DFT results

compound	space group	system	theory	remark	result
W (wolfram)	Im-3m	atomic N_ads on the (110) face, N adsorbed at the step and coordinated to 2 W in the edge row and 1 W in the terrace, on unreconstructed stepped (5 4 -1) with 11.6 Å terraces and steps parallel to [1-11], one N every 8.2 Å along the step	PBEsol	-	Δz above the unrelaxed step-edge atoms 1.00 Å; lateral offset from the unrelaxed step edge toward the lower terrace -0.84 Å; d_min(N-W) 1.98 Å
F-terminated m-ZrO2(-111) (18.0 F nm⁻²)	-	reaction Zr* + 4 F* + 3 SiH4(g) → Zr vacancy + ZrH3F(g) + 3 SiH3F(g) at a top Zr atom (originally bonded to 6 F; already out on the surface, 6.4 Å from its lattice site), after surface restructuring, in a cell of 1.33 nm²	rev-vdW-DF2//r2SCAN+rVV10	r2SCAN+rVV10 missed its lab check on which materials etch; the surface has many rebuilt forms, and lower ones may exist; the surface is metastable, as it has a lower form	total reaction energy per atom removed 5.71 eV